r2SCAN gives an O atom (bonded to 1 In, 1 Ga and 1 Zn; 3.00 Å from the defect) at an O vacancy (charge +2; the missing O was bonded to 1 In, 1 Ga and 2 Zn; nearest metals In at 2.3 Å, Zn at 2.4 Å, Zn at 2.5 Å, Ga at 2.8 Å and Zn at 3.4 Å) in low-density amorphous InGaZnO₄ (5.24 g/cm³) (remark: not checked against measurements; a learned potential made the glass; without the cell's charged background, about 0.2 eV higher per unit of positive charge; with the core hole its sign may differ) an initial-state O 1s binding-energy shift (relative to its element's mean in the defect-free film) of 0.32 eV and an initial-state O 1s binding-energy shift (relative to the same atom without the defect) of 0.46 eV.